First-principles data

| crystal | space group | theory | remark | total-energy difference E − E_Fm-3m [meV atom⁻¹] |
|---|---|---|---|---|
| BaSrZr2O6 | P4/mmm | DFT (LDA) | doubtful: it includes the strain energy of another functional's geometry | -3.51 |
| rhombohedral TaBiBa2O6 | - | DFT-PBEsol | doubtful: it includes the strain energy of another functional's geometry | -19.74 |
| zirconium disulfide | #141 | DFT (LDA) | doubtful: it includes the strain energy of another functional's geometry | -88.92 |
| sodium sulfide | #62 | DFT (r2SCAN) | - | 33.56 |
| TiZrBa2O6 | #99 | DFT-PBEsol | - | 1.18 |
| NbZrPb2O6 | #99 | SevenNet-l3i5 (machine-learned potential) | - | -2.57 |
| Cu2Te | Imm2 | DFT (r2SCAN) | doubtful: it includes the strain energy of another functional's geometry | 5.22 |
| rubidium sulfide | #62 | DFT (r2SCAN) | doubtful: it includes the strain energy of another functional's geometry | 13.42 |